Computed values

DFT (r2SCAN) gives Fe on the Si site in ordered Ge0.25Si0.75 (space group P-4m2, no. 115) (ordered alloy, Wyckoff 2g, site coordination 2 Si + 2 Ge, d_avg = 2.38 Å) (remark: this charge state isn't settled; may be far off, from a poor partition) a Bader charge of the Fe atom (defect charge -1) of 0.36 e. DFT (r2SCAN) gives a Fe interstitial in ZrO2 (space group P42/nmc, no. 137) (remark: this charge state isn't settled) a Bader charge of the Fe atom (defect charge +2) of 1.18 e.